Computed values

Crystal & Space group & Method & L* value & CIE a* & CIE b* & Chroma in the CIE L*a*b* colour space \\
\hline
Nb$_5$Ni$_4$P$_4$ & I4/m & r2SCAN meta-GGA & 77 & 0.00 & 2 & 2 \\